| compound | symmetry | method | result |
|---|---|---|---|
| LiCaVO₄ | P1 | r2SCAN | density 3.12 g/cm³; cohesive energy 5.69 eV/atom |
| LaNBr | C2/m | r2SCAN+rVV10 | density 5.47 g/cm³; energy above competing phases 83 meV/atom; cohesive energy 5.31 eV/atom |
| MnMoCl₆ | C2 | r2SCAN | density 2.96 g/cm³; energy above competing phases -8 meV/atom; cohesive energy 3.39 eV/atom |
| K₂NaCoF₆ | Immm | r2SCAN+U | density 3.25 g/cm³; energy above competing phases -34 meV/atom |
| PI₃·H₂O | Cm | r2SCAN+D4 | density 3.80 g/cm³ |
| NaTaS2 | P63/mmc | r2SCAN | density 6.30 g/cm³; energy above competing phases -44 meV/atom; cohesive energy 5.11 eV/atom |
| Sm₂MnRu₂RhSi₄ | C222 | r2SCAN | density 7.66 g/cm³; energy above competing phases 14 meV/atom; states at Fermi level 0.34 per eV per atom |
| LiLaSbH | P6̄m2 | PBE | density 5.78 g/cm³; energy above competing phases -66 meV/atom; cohesive energy 3.61 eV/atom |
| Cs2CuAuO2 | Fmmm | r2SCAN | density 6.01 g/cm³; energy above competing phases -3 meV/atom; cohesive energy 3.41 eV/atom |
| K₂LiFe₃Se₄ | C2/m | r2SCAN | density 4.21 g/cm³; energy above competing phases 17 meV/atom; cohesive energy 3.64 eV/atom |
| (PI₃)(NH₃) | Cm | r2SCAN+D4 | density 3.57 g/cm³ |
| VMo₃O₆ | R32 | r2SCAN+U | density 6.25 g/cm³; energy above competing phases 13 meV/atom |